{"formula": "Fm-3m Rh2P(111) on P-3m1 CaMg2N2(0001)", "xc": "r2SCAN+rVV10 with HSE06 band edges", "remark": "this method failed a lab check: a barrier's change between two metals on one substrate", "barrier height ΦBn [eV]": 2.71, "barrier height ΦBp [eV]": 0.60}
{"formula": "I4/mcm Ta5Ge3(110) on Fm-3m ZrO2(110)", "xc": "r2SCAN+rVV10 with HSE06 band edges", "remark": "this method failed a lab check: a barrier's change between two metals on one substrate", "barrier height ΦBn [eV]": 1.04, "barrier height ΦBp [eV]": 3.95}
{"formula": "WC on α-Ga2O3(0001)", "xc": "r2SCAN with HSE06 band edges", "remark": "this method failed its lab check", "barrier height ΦBn [eV]": 0.81, "barrier height ΦBp [eV]": 3.82}
{"formula": "Fm-3m Rh2P(100) on I4mm BaSrTi2O6(110) [perovskite (100)]", "xc": "r2SCAN+rVV10 with HSE06 band edges", "remark": "this method failed a lab check: a barrier's change between two metals on one substrate", "barrier height ΦBn [eV]": 0.85, "barrier height ΦBp [eV]": 2.46}